ZnHg2SSe2 [No. 156] by Stillinger-Weber (force field) => Hill-averaged shear modulus GH 24.31 GPa, Hill-averaged Young's modulus 64.75 GPa, single-crystal elastic constant C11 99.04 GPa, single-crystal elastic constant C12 49.82 GPa, single-crystal elastic constant C13 44.17 GPa, single-crystal elastic constant C33 103.4 GPa